Calculated properties

r2SCAN run on hexagonal Sc3B4S (P-6m2, no. 187) finished: incompressibility = 167 GPa
r2SCAN+rVV10 run on rhombohedral AuScO2 (R-3m, no. 166) finished: incompressibility = 155 GPa
r2SCAN run on tetragonal HgGe5Si2As2 (I-4m2, no. 119) finished: incompressibility = 69 GPa
r2SCAN run on monoclinic K3Ca2Mo2O8(AsO4) (C2/c, no. 15) finished: incompressibility = 45 GPa
r2SCAN+rVV10 run on orthorhombic TlGaAl2As4 (Pmn2_1, no. 31) finished: incompressibility = 69 GPa
r2SCAN run on trigonal RbIn4As4 (P-3m1, no. 164) finished: incompressibility = 42 GPa
r2SCAN run on monoclinic Cu3Ni2VO6 (C2/m, no. 12) finished: incompressibility = 158 GPa
r2SCAN run on orthorhombic Be3Sn2P4Se (F222, no. 22) finished: incompressibility = 79 GPa
r2SCAN+rVV10 run on Bi2SnS4 (R-3m) finished: incompressibility = 40 GPa
r2SCAN+rVV10 run on tetragonal Be5SiAs2Se4 (P-4m2, no. 115) finished: incompressibility = 83 GPa
r2SCAN run on orthorhombic GdBiCr2O6 (Pmn2_1, no. 31) finished: incompressibility = 197 GPa
r2SCAN run on HfTi3N (Pmn21) finished: incompressibility = 143 GPa
r2SCAN run on orthorhombic CdZnSb2 (Pca2_1, no. 29) finished: incompressibility = 48 GPa
r2SCAN run on hexagonal CoReN2 (P6_3/mmc, no. 194) finished: incompressibility = 249 GPa
r2SCAN+rVV10 run on RaGe2Te3Se2 (Fd-3m) finished: incompressibility = 27 GPa
r2SCAN run on MoRe3CN (P3m1) finished: incompressibility = 399 GPa
r2SCAN run on rhombohedral MgAg3 (R-3m, no. 166) finished: incompressibility = 88 GPa
r2SCAN+U run on MnPt3O4 (Pm-3n) finished: incompressibility = 217 GPa
r2SCAN run on Pt2IrTeSe5 (P2/m) finished: incompressibility = 54 GPa
r2SCAN run on Mn2Ni8Ga3Al2Si (R3m) finished: incompressibility = 168 GPa
r2SCAN run on Mn5Ga2Al (I4/mmm) finished: incompressibility = 72 GPa
r2SCAN run on Zr2Fe (I4/mcm) finished: incompressibility = 101 GPa
r2SCAN+D4 run on triclinic C2H6B2F2 (P-1, no. 2) finished: incompressibility = 8 GPa
r2SCAN+U run on DyCu4In3O8 (R-3m) finished: incompressibility = 134 GPa